Calculated properties

| compound | symmetry | system | method | average Au 4f7/2 screening shift [eV] |
|---|---|---|---|---|
| ScAu4 | I4/m | element: Au | DFT (r2SCAN) | 0.03 |